compound & system & functional & remark & result \\
\hline
alpha-Al$_2$O$_3$ & complex of La on the Al site and F on the O site ($\mathrm{La_{Al}}$–$\mathrm{F_{O}}$), defect charge of +1 & r2SCAN meta-GGA & such values missed their lab check & initial-state O 1s binding-energy shift from the perfect crystal (one atom 3.4 Å from the defect's centre, the 2nd highest in value of 3 sorts there) 0.45 eV; initial-state O 1s binding-energy shift from the perfect crystal (one atom 3.4 Å from the defect's centre, the highest in value of 3 sorts there) 0.68 eV; initial-state O 1s binding-energy shift from the perfect crystal (one atom 3.6 Å from the defect's centre, the lower in value of 2 sorts there) 0.40 eV; initial-state O 1s binding-energy shift from the perfect crystal (one atom 3.6 Å from the defect's centre, the higher in value of 2 sorts there) 0.46 eV; initial-state O 1s binding-energy shift from the perfect crystal (one atom 3.9 Å from the defect's centre, the lower in value of 2 sorts there) 0.40 eV; initial-state O 1s binding-energy shift from the perfect crystal (mean over 2 atoms 3.9 Å from the defect's centre, the higher in value of 2 sorts there) 0.61 eV \\
monoclinic HfO$_2$ & complex of Ca on the Hf site and Al on the Hf site ($\mathrm{Ca_{Hf}}$–$\mathrm{Al_{Hf}}$), defect charge of -3 & r2SCAN meta-GGA & such values missed their lab check & initial-state O 1s binding-energy shift from the perfect crystal (one atom 4.3 Å from the defect's centre) -0.97 eV \\